With HSE06 hybrid DFT, we obtain for MnRhNiGa (110) (F-43m) (6.2 Å film) a computed band gap of 0.0 eV. With HSE12s, we obtain for RbHgBr3 (C2/m) a computed band gap of 3.5 eV.